Computed values

Q: What does HSE06 hybrid DFT give for Sn substituting for In (site 2 of 2) in In2GaAs3 (R3) (1 in 8)?
A: The calculated gap between filled and empty levels is 0.000 eV.

Task: estimate the LDA (VWN) result for rocksalt scandium nitride.
Answer: calculated gap between filled and empty levels 0.146 eV

Task: estimate the DD-r2SCANH result for a Mo dopant on a Si site in zinc silicate phase II (1 out of 6).
Answer: calculated gap between filled and empty levels 3.195 eV, net spin moment of the cell 2 μB and largest spin moment on one atom 1.167 μB

Q: What does HSE06 hybrid DFT give for a neutral vacant As site (site 1 of 6) in ordered In0.25Al0.75P0.25As0.75 (P3m1, trigonal) (supercell size: 48 atoms) (remark: doubtful)?
A: The calculated gap between filled and empty levels is 0.000 eV.

Task: estimate the rev-vdW-DF2 result for a neutral Ge vacancy in GeSiC2 (R3m) (28-atom cell) (remark: doubtful: the moment doesn't fit the electron count, so bands are partly filled on this k-mesh).
Answer: calculated gap between filled and empty levels 0.000 eV

Task: estimate the DFT (PBEsol) result for a neutral Si antisite on the Ge site (site 6 of 7) in ordered Ge0.875Si0.125 (Pm, monoclinic) (supercell size: 32 atoms).
Answer: calculated gap between filled and empty levels 0.000 eV

Task: estimate the optB88-vdW result for a neutral H interstitial in In6N5As (Cm) (36-atom cell).
Answer: calculated gap between filled and empty levels 0.000 eV

Task: estimate the WC result for a neutral S vacancy (site 3 of 3) in La3CrAlS7 (P63) (24-atom cell).
Answer: calculated gap between filled and empty levels 0.136 eV

Q: What does SCAN give for In6AlSb7 (Imm2, orthorhombic)?
A: The calculated gap between filled and empty levels is 0.000 eV.

Q: What does r2SCAN+D3(BJ)-ATM give for a Tl dopant on a Cd site (site 3 of 4) in ordered Cd0.875Zn0.125S (Imm2, orthorhombic) (1 out of 14)?
A: The calculated gap between filled and empty levels is 0.000 eV.

Task: estimate the rev-vdW-DF2 result for a vanadium dopant on a Ta site in TaAs (tantalum arsenide) (I41md, tetragonal) (1 out of 18).
Answer: calculated gap between filled and empty levels 0.000 eV

Q: What does HSE12s give for CuInS2 (R3m)?
A: The calculated gap between filled and empty levels is 0.127 eV.

Task: estimate the AM05 result for a Nb dopant on a Zn site in Cu2ZnGeTe4 (I-42m, tetragonal) (1 out of 5).
Answer: calculated gap between filled and empty levels 0.000 eV

Q: What does WC give for rock-salt YN (Fm-3m)?
A: The calculated gap between filled and empty levels is 0.130 eV.

Task: estimate the HSE06 hybrid DFT result for a Ga dopant on a Ge site (site 1 of 3) in ordered Sn0.4Ge0.6Te (R3m, rhombohedral) (16.7% Ga-doped).
Answer: calculated gap between filled and empty levels 0.000 eV

Task: estimate the DSH result for a neutral vacant Te site (site 5 of 6) in SnGe6STe6 (Cm, monoclinic) (supercell size: 42 atoms) (remark: doubtful: the step to a band edge, which was taken from another method's bands, may not hold here).
Answer: calculated gap between filled and empty levels 0.000 eV